Computed values

Task: estimate the hybrid DFT (HSE06) result for the Ag_{Si} defect in Si2N2O glass (mean over sites) (remark: this method missed its lab check in oxides; a learned potential made the glass; only 3 of 6 sites gave a value).
Answer: vertical trap level above the valence band edge for q = -1 → -2 3.08 eV, -1 → -2 charge transition level below the conduction band bottom, atoms fixed in the relaxed structure of charge state -1 1.46 eV, vertical trap level above the valence band edge for q = -2 → -1 1.53 eV and -2 → -1 charge transition level below the conduction band bottom, atoms fixed in the relaxed structure of charge state -2 3.17 eV

Task: estimate the hybrid DFT (HSE06) result for the Cr_{Hf} defect in HfSiO4 glass (mean over sites) (remark: this method missed its lab check; a learned potential made the glass).
Answer: vertical trap level above the valence band edge for q = 0 → -1 3.98 eV, 0 → -1 charge transition level below the conduction band bottom, atoms fixed in the relaxed structure of charge state 0 1.96 eV, vertical trap level above the valence band edge for q = -1 → 0 0.96 eV, -1 → 0 charge transition level below the conduction band bottom, atoms fixed in the relaxed structure of charge state -1 4.98 eV, vertical trap level above the valence band edge for q = -2 → -1 2.72 eV and -2 → -1 charge transition level below the conduction band bottom, atoms fixed in the relaxed structure of charge state -2 3.22 eV